Simulation summary

non-crystalline Ga-Zn oxide of metal composition Ga:Zn = 1:2, O atom (bonded to 2 Ga and 1 Zn; to 1 Ga and 2 Zn without the defect; 2.79 Å from the defect) at interstitial H (charge -1; as H on metal; nearest metals Ga at 1.5 Å, Ga at 2.6 Å, Zn at 2.9 Å, Zn at 3.0 Å and Ga at 3.1 Å) / r²SCAN (remark: such values missed their lab check; a learned potential made the glass; usually not the lowest form at this charge; includes a lasting rearrangement of the glass) / quadrupole coupling C_Q of ¹⁷O 4.94 MHz / field-gradient asymmetry η 0.30